First-principles data

Ge in P63/mmc, (0001) surface, 5.0 Å film
functional: revPBE
work function Φ: 4.06 eV
observed: Ge (diamond, Fd-3m): work function 4.56 eV (293 K, photoelectric)

rock-salt NbC in Fm-3m, neutral missing Nb atom (V<sub>Nb</sub>), 54-atom supercell, C-rich conditions
functional: DFT-PBEsol
remark: doubtful
formation energy: 3.43 eV

monoclinic Ge<sub>3</sub>Si<sub>3</sub>N<sub>8</sub> in Pm, O atom occupying a N lattice site (O<sub>N</sub>) (site 7 of 8), sublattice concentration 1/16
functional: PBE+D3(BJ)
remark: doubtful: it includes the strain energy of another functional's geometry
energy of substitution: 0.54 eV

Ga4SbAs3 in P3m1, neutral Ga vacancy (site 4 of 4), 32-atom cell
functional: RPBE+D3
remark: doubtful
net magnetic moment of the simulation cell (spin only): 0.000 μ_B
largest local magnetic moment (spin contribution): 0.000 μ_B

orthorhombic TiIrO<sub>4</sub> in Cmmm, (010) slab, 13.1 Å thick film
functional: DFT-PBE
surface energy σ: 0.79 J m⁻²

monoclinic Sb<sub>6</sub>SeTe<sub>8</sub> in Cm, neutral Se on the Sb site (Se<sub>Sb</sub>) (site 2 of 4), 30-atom supercell
functional: r²SCAN+D3(BJ)
mean outward displacement of first-shell atoms from the defect site: 0.098 Å
largest displacement magnitude among host-lattice atoms: 0.476 Å

trigonal TiS<sub>2</sub> in P-3m1, 2D slab, 3L
functional: DFT (LDA)
remark: doubtful
density of states N(E) averaged over approximately E<sub>F</sub> ± 0.2 eV: 0.177 states/eV per atom

orthorhombic ZrCoH<sub>3</sub> in Cmcm, (100) slab, 5.3 Å thick film
functional: DFT-PBE
net spin moment: 0.11 Bohr magnetons per atom